{"formula": "bare Ir(111)", "case": "C atom (in C11H10Co2O5; bonded to 2 C and 2 Co) of the adsorbed product of the step CCTBA → CO* + C11H10Co2O5* (CCTBA dissociates at its Co-C bond), coverage 0.98 per nm²", "xc": "r2SCAN on r2SCAN+rVV10 geometries", "remark": "the product may have lower forms", "net Bader charge of the carbon atom in the ground state [e]": -0.30, "Q_Bader of C (final state, incl. core-hole charge) [e]": -1.19, "screening electrons gained by the adsorbate with the core hole (Bader count, which overstates charge transfer)": 0.91}
{"formula": "bcc-Mo Σ11[1-10](332) STGB with Mn impurities", "case": "substituted for Mo, areal solute concentration 1.07 atoms/nm²", "xc": "r²SCAN", "remark": "the functionals differ on the solute's moment", "magnetic moment of the Mn solute [Bohr magnetons]": 2.73}
{"formula": "alpha-quartz GeO2", "sg": "P3121", "case": "vacancy of O, net spin 0 μB at charge +2 and 1 μB at charge +1", "xc": "r²SCAN", "remark": "one charge is never the lowest (negative U); one vibration describes it poorly; from an extrapolated curve; such barriers missed their lab check, and real ones can be far lower", "ΔEb for electron capture, q = +2 (classical, from potential energy curves along the configuration coordinate) [eV]": 0.44, "Marcus barrier for conduction-band electron capture by the +2 charge state [eV]": 0.07, "Marcus barrier for hole capture in charge state +1 [eV]": 0.03}
{"formula": "non-crystalline In-Zn oxide of metal composition In:Zn = 5:1", "case": "O atom (bonded to 3 In and 1 Zn; 3.46 Å from the defect) at interstitial H (charge -1; as H on metal; nearest metals In at 1.9 Å, In at 2.0 Å, Zn at 2.7 Å, In at 3.2 Å and In at 3.4 Å)", "xc": "r²SCAN", "remark": "not checked against measurements; a learned potential made the glass; usually not the lowest form at this charge; without the cell's charged background, about 0.2 eV higher per unit of positive charge; with the core hole its sign may differ", "O 1s binding energy shift in the initial-state approximation, relative to the O mean in the pristine film [eV]": 0.23, "initial-state oxygen 1s core-electron binding energy minus that of the same atom without the defect [eV]": -0.16}
{"formula": "gas-phase dissociative ionization e⁻ + Ge(OH)(iPr-amd) → Ge(OH)⁺ + iPr-amd + 2 e⁻", "case": "iPr-amd: N,N'-diisopropylacetamidinato", "xc": "r2SCAN-D4//ωB97X-D3(BJ)", "remark": "not checked against measurements", "reaction threshold energy from thermochemistry at 0 K [eV]": 10.58}
{"formula": "adsorbate-free Cu(100)", "case": "C atom (in C2H6Al; bonded to 3 H and Al, and to Cu of the surface) of the adsorbed product of the step AlMe3 → AlMe2* + Me*, surface coverage 0.99 nm⁻²", "xc": "r2SCAN ΔSCF on r2SCAN+rVV10 geometries", "remark": "its lab check passed, but had no case like this; the product may have lower forms", "BE(C 1s) relative to the Fermi edge with single-line experimental calibration [eV]": 283.35}
{"formula": "SiO2/Si(001) (model 2)", "case": "Si dangling bond (backed by three Si, a centre of the Pb family) with added H near the interface, z = 1.1 Å into Si, with z = 0 at interface 1", "xc": "HSE06", "remark": "one site in one model; a lower structure may be missing; this method missed its lab check", "energy released on trapping interstitial hydrogen from 7.0 Å inside the silicon (positive if bound, Fermi energy at the silicon valence band top) [eV]": 1.92, "binding energy EB (reference: H interstitial 7.0 Å into the Si, EF = (EC + EV)/2 in Si, positive means bound) [eV]": 2.48, "binding energy with respect to the hydrogen interstitial 7.0 Å deep in the silicon (positive when bound) for a Fermi level at the silicon conduction band edge [eV]": 2.18}
{"formula": "substitutional N on a threefold-coordinated Ge site with three Ge neighbors near the GeO2/Ge(001) interface", "case": "z = 1.4 Å into Ge, with z = 0 at interface 2", "xc": "TASK", "remark": "one site in one model; the same calculation in HSE06 missed its lab check", "energy of the 0/-2 charge transition level above the valence-band maximum of germanium [eV]": 0.22}
{"formula": "single Nb adatom on β-Si3N4(10-10) with 4.5 NH2 and 4.5 NH per nm²", "case": "before reaction with the surface", "xc": "GGA-PBEsol", "remark": "the same calculation in r2SCAN+rVV10 missed its lab check; rests on an intact structure that is metastable against reacting with the surface; the program warned about an electronic state", "energy gain on adsorption of an isolated atom, E(slab) + E(free atom) − E(adatom/slab) [eV]": 1.88}
{"formula": "a free-standing (011) film of 8 cation layers cut from monoclinic (P21/c) Hf0.5Zr0.5O2", "case": "Hf and Zr in alternate planes, with 1 HF taken up on each face per 38 Å² cell", "xc": "one-shot HSE06 on r2SCAN+rVV10 orbitals and geometries", "remark": "not checked against measurements; sensitive to the arrangement of H; the k-mesh can miss a band edge", "ionization energy (IE) on the side with the higher vacuum energy [eV]": 8.39, "IE (lower-E_vac face) [eV]": 8.33, "electron affinity of the surface with the higher vacuum level [eV]": 2.80, "electron affinity relative to the lower of the film's two vacuum levels [eV]": 2.74, "calculated band gap (counting any surface states) [eV]": 5.59}
{"formula": "the reaction AlH(CH3)2I* → AlH(CH3)I* + CH3* on Al/Cu-terminated η2-CuAl(001) (axes b < c < a)", "xc": "rev-vdW-DF2", "remark": "this method puts whole depositions too far uphill", "reaction energy E_rxn, non-interacting separate adsorbates [eV]": -0.46}
{"formula": "transition state for conversion of GeCl4 and HBr into GeBrCl3 and HCl by homogeneous vapor-phase protonolysis", "case": "on the singlet surface", "xc": "ωB97X-D3(BJ)", "magnitude of ν_imag [1/cm]": 488, "net Hirshfeld charge on the first reactant moiety [e]": 0.02}
{"formula": "m-hafnia", "case": "pair made of a vacancy on the O sublattice and a Nb substitutional on Hf, charge -1, spin 1, on the O site with 4 Hf at a mean 2.20 Å, about C1 symmetry, nucleus: O with 3 Hf at 2.04 to 2.13 Å, 3.52 Å from the atom with the most spin", "xc": "HSE06", "remark": "the sign means little, as η is near 1", "CQ(¹⁷O) [MHz]": 0.82, "asymmetry parameter of the electric-field-gradient (EFG) tensor": 0.99}
{"formula": "AlN(0001), with OH on three in four of the top Al atoms and H2O on the rest, after adsorbing 2.0 HF per nm²", "case": "1.00 nm² cell", "xc": "rev-vdW-DF2//r2SCAN+rVV10", "remark": "a rebuilt layer, which a real surface needn't reach; the polar slab has an unscreened field; the starting surface has a lower form", "shift of the vacuum level from the unmodified surface, relative to the potential deep in the slab [eV]": 0.86}
{"formula": "Al on Si's site near the interface of SiO2 on the polar faces of 4H-SiC", "case": "3.2 Å into the 4H-SiC from interface 1, the Si face, (0001), of 4H-SiC against SiO2, at a site bonded to 4 C", "xc": "HISS", "remark": "one site in one model; a charge may be bound only by the small cell; the same calculation in HSE06 missed its lab check", "0/-1 CTL referenced to the 4H-SiC VBM [eV]": 0.21}
{"formula": "wurtzite gallium(III) nitride", "sg": "No. 186", "case": "pair made of a F substitutional on N and an As substitutional on N, charge +2, Cs symmetry, atom: the defect's F, with 4 Ga as neighbours", "xc": "RPBE at r2SCAN's lattice", "ωE (stiffest axis, all other atoms clamped, 72-site cell, 1 k-point) [1/cm]": 275}